First-principles data

Within B2GP-PLYP-D3(BJ)//ωB97X-D3(BJ), the gas-phase dissociative ionization e⁻ + NbO2F → NbO2 + F⁺ + 2 e⁻ (remark: not checked against measurements) is found to have a thermochemical threshold energy at 0 K of 23.37 eV.
Within HSE, tetragonal (P42/nmc) ZrO2 with Mg on 3.12% of the cation sites and Mo on 3.12% of the cation sites (stress-free, one quasi-random Zr30MgMoO64 cell) (remark: not checked against measurements) is found to have a theoretical band gap (counting any defect levels) of 3.9 eV.
amorphous In2O3 (defect-free, quenched sample 2) was studied in HSE06 ΔSCF on r²SCAN geometries (remark: such values missed their lab check; a learned potential made the glass), where its change in the mean binding-energy difference O 1s less In 3d (relative to crystalline In2O3) equals -0.14 eV.
Within ωB97X-D3(BJ), gaseous ZrH2F⁻ (triplet, anion of: fluorodihydridozirconium) (remark: a ground state's spin is unsure) is found to have a zero-point energy of 0.255 eV.
Within LAK + Boltzmann transport with a constant mean free path, Ag2CaGe2 [I4/mmm, No. 139] (r2SCAN lattice parameters and atomic positions) (remark: the same calculation in r2SCAN missed its lab check; the mean Hall coefficient's sign depends on the scattering that is assumed) is found to have an ordinary weak-field Hall coefficient at 295 K (negative if electron-like) (field along a) of 0.321 ×10⁻¹⁰ m³/C, an ordinary weak-field Hall coefficient at 295 K (negative if electron-like) (field along c) of -0.039 ×10⁻¹⁰ m³/C and an ordinary weak-field Hall coefficient at 295 K (negative if electron-like) (averaged over directions) of 0.201 ×10⁻¹⁰ m³/C.
Within a collision-limit estimate on ωB97M(2)//PBE0-D3(BJ), the gas-phase reaction AlMeCl2(PMe3) → AlMeCl2 + PMe3 (remark: not checked against measurements) is found to have a log10 of an upper bound on the high-pressure rate constant in s⁻¹ (200 °C) of 4.7, a log10 of an upper bound on the high-pressure rate constant in s⁻¹ (300 °C) of 7.1 and a log10 of an upper bound on the high-pressure rate constant in s⁻¹ (400 °C) of 8.7.
Within r²SCAN+rVV10, wurtzite Al0.67Sc0.33N with Gd on 4.17% of the cation sites (stress-free, one quasi-random Al30Sc16Gd2N48 cell) is found to have a volume per cation site of 23.57 Å³, a c/a ratio of 1.520 and a mean internal parameter u of 0.3975.
Within optB88-vdW//r²SCAN+rVV10, methoxytrimethylsilane adsorbed on bare Mo(110) (1.12 nm² cell) (remark: not checked against measurements) is found to have a molecular adsorption energy (negative if bound) of -0.91 eV.
a Si vacancy near the interface of SiO2 on the polar faces of 4H-SiC (model 4) (SiO2 on carbon-face (000-1) 4H-SiC, site in the SiC 3.8 Å away from interface 2, with 4 nearest-neighbour C) was studied in TASK (remark: one site in one model; shallow levels aren't counted; the defect moves or rebonds away from this site), where its stable charge with the Fermi level at the VBM of 4H-SiC equals 2 e and its stable charge with the Fermi level at the CBM of 4H-SiC equals -3 e.
Within harmonic transition-state theory on r²SCAN+rVV10//rev-vdW-DF2, the reaction acac* → CH3CCHC(CH3)O* + O* on Al-terminated θ-CuAl2(001) (acac: acetylacetonate) (remark: the same calculation in rev-vdW-DF2 missed its lab check on barriers) is found to have a log10 of the backward rate constant in s⁻¹ (300 °C, per site at unit coverages) of 0.0.
a Si dangling bond (backed by two O and one Si) near the interface of SiO2 on Si0.75Ge0.25(110) strained to Si (1.4 Å into the amorphous SiO2 from interface 1, total charge 0, reaction: Si• + H2O → Si-OH + H) was studied in LC-ωPBE + transition-state theory with a kT/h prefactor (remark: one path at one site in one model; the released atom ends up bonded, not free; an end point may not be fully relaxed; more than one step, with one saddle converged; not checked against measurements), where its log10 of the zero-point-corrected reverse rate per second (at 125 °C) equals -0.7 and its log10 of the zero-point-corrected reverse rate per second (at 400 °C) equals 5.1.
bulk tetragonal WSi2 (unstrained) was studied in r²SCAN+rVV10 (remark: not checked against measurements), where its lattice constant a equals 3.205 Å and its lattice constant c equals 7.793 Å.
When CoSi2 (Fm-3m) is measured, the work function is 4.62 eV (polycrystal). Within RPBE//rev-vdW-DF2, the (210) surface of CoSi2 [Fm-3m] (outer planes as cut: Si2/Co/Si2/Co at depths of 0.0/0.6/1.2/1.8 Å) (remark: not checked against measurements) is found to have a work function of 4.8 eV.
Within r²SCAN, the CSL Σ=3 asymmetric tilt boundary in fcc Cu, with (110) of one grain facing (114) of the other and a common [1-10] tilt axis (remark: this method missed its lab check) is found to have a grain boundary energy of 0.475 J/m² and an excess volume per area of 0.12 Å.
the gas-phase dissociative ionization e⁻ + AuMe(C2H4) → Au(C2H4)⁺ + CH3 + 2 e⁻ was studied in PBE0-D3(BJ)//ωB97X-D3(BJ) (remark: not checked against measurements), where its thermochemical threshold energy at 0 K equals 10.02 eV.
Within LAK, CrB-type scandium monosilicide [Cmcm, No. 63] (r2SCAN-relaxed structure, c < a < b) is found to have a mean Fermi velocity of 5.17 ×10⁵ m/s.
An O atom (neighbours Ga at 1.86 Å (which has 4 O), Zn at 1.93 Å (4 O), In at 2.08 Å (4 O); 2.6 Å from the defect) at interstitial H (charge -1; as H on metal; nearest metals Zn at 1.7 Å, In at 1.9 Å, Ga at 2.9 Å, Zn at 3.4 Å and Zn at 3.5 Å) in amorphous indium gallium zinc oxide with an atomic ratio of In:Ga:Zn = 1:1:2 was studied in LAK ΔSCF on r²SCAN geometries (remark: not checked against measurements; a learned potential made the glass; usually not the lowest form at this charge; without the cell's charged background, about 0.2 eV higher per unit of positive charge), where its core-level O 1s binding-energy shift (relative to its element's mean in the defect-free film) equals -0.02 eV.
Within transition-state theory on HSE06-D3(BJ)//r²SCAN+rVV10 (no better than guessing on published processes), the initial uptake of MoCl5 after the inhibitor bis(dimethylamino)dimethylsilane (100 Pa; a full layer wherever it stays) on OH-terminated amorphous WO3 (4.1 groups/nm², a model for natively oxidized W) compared to OH-terminated amorphous SiO2 (4.1 groups/nm²) (precursor partial pressure 10 Pa) (remark: r2SCAN+rVV10 missed its lab check on sticking probabilities; first steps on ideal surfaces, not a film's selectivity; one patch of a glass that a learned potential made; the slab has a lower form; this approach missed its lab check on selectivity; uptake on oxidised W may be too high) is found to have a log10 of the uptake rate on oxidised W over that on SiO2 (250 °C) of 8.6.
Within rev-vdW-DF2 on r²SCAN+rVV10 geometries, single Pd atom on free-standing monolayer 1H-WSe2 with a V_WSe6 vacancy complex (one W and its six Se neighbours missing) (remark: the same calculation in r2SCAN+rVV10 missed its lab check; the empty opening is metastable) is found to have a binding energy (at its deepest site, against the free atom, positive if bound) of 4.96 eV, an energy relative to the free atom (at the transition state for passing through) of -4.85 eV, an energy relative to an adatom on the pristine sheet (at its deepest site) of -3.00 eV and an energy relative to an adatom on the pristine sheet (at the transition state for passing through) of -2.90 eV.
Within ωB97M-V/C-PCM//B3LYP-D4, the Si-N cleavage reaction in silicon nitride wet etching by aqueous HF2⁻ (model cluster Si(NH2)(OH)2-NH2) (3 additional explicit water molecules, 1 M etchant, associative mechanism) (remark: this method missed its lab check; ωB97M-V's Si-N barriers are far below those from measured etch rates) is found to have a Gibbs energy barrier at 25 °C (largest rise from the reactants or any minimum reached first) of 52.4 kJ/mol and a log10 of the Eyring rate per bond in s⁻¹ (25 °C, 1 mol/L of etchant) of 3.6.
an isolated pair of neutral Zn atoms (lowest electronic state found, relative to the separate atoms) was studied in scalar-relativistic PBE0 (remark: not checked against measurements), where its interaction energy (1.2 Å apart) equals 39.99 eV, its interaction energy (1.3 Å apart) equals 25.96 eV, its interaction energy (1.4 Å apart) equals 17.25 eV, its interaction energy (1.5 Å apart) equals 11.51 eV, its interaction energy (1.6 Å apart) equals 7.760 eV and its interaction energy (1.8 Å apart) equals 3.594 eV.
Within DD-PBE0 on r²SCAN geometries, an added In atom in a-SiOCN (11% H) (q = 0, average of the lowest-energy sites of the cells) (remark: not checked against measurements; the glass is a bond-switching model) is found to have a solution energy (against a free In atom) of -0.63 eV.
planar-constrained hexagonal h-Al0.75Sc0.25N with 2.08% of the cations replaced by Ca and 2.08% by Hf (fully relaxed Al34Sc12HfCaN48 supercell, one special quasi-random structure) was studied in r²SCAN (remark: not checked against measurements), where its lattice constant a equals 3.421 Å and its lattice constant c equals 4.290 Å.
A Zn atom (bonded to 4 O; 2.63 Å from the defect) at interstitial H (charge -1; as a hydroxyl; nearest metals Ga at 2.4 Å, Zn at 2.6 Å, In at 2.6 Å, Ga at 3.0 Å and Ga at 3.1 Å) in reduced-density amorphous InGaZnO4 (ρ = 4.75 g cm⁻³) was studied in r²SCAN (remark: such values missed their lab check; a learned potential made the glass; metals trap two of the electrons, and in HSE06 such forms are almost never as stable as charge +1; includes a lasting rearrangement of the glass), where its quadrupole coupling C_Q of ⁶⁷Zn equals 51.9 MHz and its field-gradient asymmetry η equals 0.42.